nitrogen incorporated in place of oxygen in an amorphous oxide of In, Ga and Zn in the atomic ratio 2:1:2 (where the host O had one 1.90 Å bond to Ga and three bonds to Zn of 2.05, 2.05 and 2.05 Å) was studied in HISS (remark: a learned potential made the glass; not checked against measurements, and a related check on crystals missed; a single hole may be bound too weakly; one site in one model), where its effective two-electron correlation energy (U_eff) equals -1.20 eV.

Within TASK, interstitial H near the interface of amorphous HfO2 on amorphous SiO2 (5.5 Å into the amorphous HfO2 from interface 2, bonded to 1 O at charge +2, bonded to 3 Hf at charge -1) (remark: one site in one model; the H stays a proton, with its electrons on the stack's own atoms; a charge may be bound only by the small cell; the same calculation in HSE06 missed its lab check) is found to have an effective electron correlation energy, U_eff, of the defect in charge state +1 of 6.15 eV.

interstitial O in amorphous Ga-Zn oxide (Ga:Zn = 2:1) (at a site where it rests at charge 0 as a peroxide ion, with O bonded to Ga at 1.89 Å, Ga at 2.00 Å, Zn at 2.45 Å, and O bonded to Zn at 1.97 Å, Ga at 2.07 Å) was studied in HISS (remark: a learned potential made the glass; not checked against measurements, and a related check on crystals missed; a single hole may be bound too weakly; one site in one model), where its effective two-electron correlation energy (U_eff) equals -1.29 eV.

Within hybrid DFT (HSE06), vacant O site near the boundary between non-crystalline Al2O3 and non-crystalline SiO2 (0.1 Å deep in the a-SiO2 layer measured from interface 2, bonded to 1 Al and 1 Si) (remark: one site in one model; a nearby site is lower; a lower state of another sort isn't counted; includes a wider rearrangement of the stack; not converged with the cell's size; this method missed its lab check) is found to have an effective electron correlation energy, U_eff, of the defect in charge state +1 of -0.49 eV.

O interstitial in amorphous In-Ga-O (In:Ga = 2:1) (site relaxing to an O–O peroxide dimer in the 0 charge state, with neighbors Ga at 1.88 Å and In at 2.39 Å on one end, Ga at 1.90 Å and In at 2.23 Å on the other) was studied in DD-PBE0 (remark: a learned potential made the glass; not checked against measurements, and a related check on crystals missed; a single hole may be bound too weakly; one site in one model; a lower form of another sort isn't counted), where its effective two-electron correlation energy (U_eff) equals -1.23 eV.

N_O in amorphous In-Zn oxide (In:Zn = 1:3) (at the oxygen site bound to zinc at 1.92 and 2.15 Å and to indium at 2.17 and 2.43 Å prior to defect formation) was studied in DFT (r2SCAN) (remark: a learned potential made the glass; not checked against measurements, and a related check on crystals missed; a single hole may be bound too weakly; one site in one model; includes a lasting rearrangement of the glass), where its effective two-electron correlation energy (U_eff) equals 0.05 eV.

Within HISS, nitrogen incorporated in place of oxygen in an amorphous oxide of In, Ga and Zn in the atomic ratio 5:1:6 (at an O site with original bond lengths of 1.90 and 1.93 Å (Zn–O) and 2.09 Å (In–O)) (remark: a learned potential made the glass; not checked against measurements, and a related check on crystals missed; a single hole may be bound too weakly; one site in one model) is found to have an effective two-electron correlation energy (U_eff) of 0.71 eV.

Within hybrid DFT (HSE06), a Si dangling bond backed by two Si and one Ge near the interface of the HfO2/SiO2 stack on Si0.5Ge0.5(001) strained to Si (0.6 Å below interface 1 on the Si0.5Ge0.5 side, top SiO2/Si0.5Ge0.5(001) interface) (remark: one site in one model; this method failed its lab check on Si and SiC) is found to have an effective electron correlation energy, U_eff, of the defect in charge state 0 of 0.51 eV.

Within DFT (r2SCAN), N on O's site in amorphous InGaZnO4 of low density (5.53 g/cm³) (at an O site originally bonded to Ga at 1.81 Å, Ga at 1.90 Å, In at 2.14 Å) (remark: a learned potential made the glass; not checked against measurements, and a related check on crystals missed; a single hole may be bound too weakly; one site in one model) is found to have an effective two-electron correlation energy (U_eff) of 1.09 eV.

Within hybrid DFT (HSE06), N_O in amorphous Ga-Zn oxide (Ga:Zn = 1:1) (at an O site with original bond lengths of 1.84 and 1.89 Å (Ga–O) and 1.91 Å (Zn–O)) (remark: a learned potential made the glass; not checked against measurements, and a related check on crystals missed; a single hole may be bound too weakly; one site in one model) is found to have an effective two-electron correlation energy (U_eff) of 0.41 eV.

a Si vacancy near the interface of SiO2 on Si(001) under 1.5% biaxial tension (7.6 Å into the Si from interface 1, at a site bonded to 4 Si) was studied in hybrid DFT (HSE06) (remark: one site in one model; the defect moves or rebonds away from this site; this method missed its lab check), where its effective electron correlation energy, U_eff, of the defect in charge state -1 equals 0.39 eV.

Within HISS, an interstitial O2 molecule in amorphous Ga-Zn oxide (Ga:Zn = 1:2) (at a site beside a void where it rests at charge 0 as a triplet O2 molecule, with O bonded to no metal, and O bonded to no metal) (remark: a learned potential made the glass; not checked against measurements, and a related check on crystals missed; one site in one model; includes a lasting rearrangement of the glass) is found to have an effective two-electron correlation energy (U_eff) of 0.29 eV.